Calculated properties

Na3GdI2Br4 (space group P21/c); r²SCAN; density: 4.05 g/cc; formation energy with respect to competing phases: 17 meV per atom; E_coh per atom: 3.30 eV atom⁻¹
Y10CoAl3 (space group P63/mmc); r2SCAN+rVV10; density: 4.52 g/cc; formation energy with respect to competing phases: 15 meV per atom; E_coh per atom: 4.50 eV atom⁻¹; N(EF): 0.79 per eV per atom
Sn15GeH64 (space group P1); rev-vdW-DF2; density: 2.52 g/cc; formation energy with respect to competing phases: 267 meV per atom
Ag2GeO3 (space group P212121); PBEsol; density: 6.64 g/cc; formation energy with respect to competing phases: 60 meV per atom
Gd2HgS4 (space group I-42d); r²SCAN; density: 6.00 g/cc; formation energy with respect to competing phases: 61 meV per atom; E_coh per atom: 4.59 eV atom⁻¹
V2Te2O9 (space group Fdd2); r²SCAN; density: 4.80 g/cc; formation energy with respect to competing phases: -2 meV per atom; E_coh per atom: 4.86 eV atom⁻¹
CoNiB (space group Fmmm); r2SCAN+rVV10; density: 8.34 g/cc; formation energy with respect to competing phases: 19 meV per atom; E_coh per atom: 5.63 eV atom⁻¹; N(EF): 0.54 per eV per atom
Zr2Rh5Si3 (space group Cmc21); r²SCAN; density: 8.69 g/cc; formation energy with respect to competing phases: 48 meV per atom; E_coh per atom: 6.24 eV atom⁻¹; N(EF): 0.46 per eV per atom
Bi7O6F9 (space group Aem2); r²SCAN; density: 8.32 g/cc; formation energy with respect to competing phases: 50 meV per atom; E_coh per atom: 3.89 eV atom⁻¹
CuTe2I (space group P21/c); r2SCAN+rVV10; density: 5.87 g/cc; formation energy with respect to competing phases: -24 meV per atom; E_coh per atom: 2.76 eV atom⁻¹
Al16Ti7RuO40 (space group Fmm2); r²SCAN; density: 3.84 g/cc; formation energy with respect to competing phases: 43 meV per atom; E_coh per atom: 6.46 eV atom⁻¹
Ta3Ga2C (space group P4132); r²SCAN; density: 13.28 g/cc; E_coh per atom: 6.64 eV atom⁻¹; N(EF): 0.236 per eV per atom